Calculated properties

MACE-MPA-0 (machine-learned potential) run on Al2Ti5V (#166) finished: VRH shear modulus G = 41.72 GPa, aggregate Young's modulus Y (VRH) = 112.7 GPa, elastic stiffness coefficient c11 = 199.8 GPa, elastic stiffness coefficient c12 = 93.83 GPa, elastic stiffness coefficient c13 = 78.73 GPa, elastic stiffness coefficient c33 = 230.6 GPa
PET-MAD-S 1.6 (machine-learned potential) run on Al3Cu2Ni2 (#107), (001)-plane biaxial strain: +2.4%, cell clamped out of plane finished: elastic strain energy = 11.70 meV per atom, direction-averaged in-plane stress σip (positive for tension) = 6.169 GPa
r2SCAN meta-GGA run on ordered Hf0.5Zr0.5B2 (#191), (10-10) in-plane biaxial strain of -1% finished: calculated band gap Eg = 0.00 eV
rev-vdW-DF2 run on Sn4TiS8Se2 (#12) finished: E_form = -0.62 eV per atom